We ran HSE06 hybrid DFT on In5TlS6 (P21/m) and found that its calculated band gap is 1.72 eV.
When PdSrTeO6 (P312) (ion: Mn2+, site: Sr) is calculated with r2SCAN+U, scaled to measurement, the energy of Mn²⁺'s emission from r2SCAN+U is 2.67 eV.
We ran r2SCAN meta-GGA on the (10-10) surface of Cu2Rh (P-3m1) and found that its surface energy is 2.00 J/m2.
When the (20-1) surface of Tl3PbBi (C2/m) is calculated with r2SCAN+rVV10, the work function is 3.87 eV.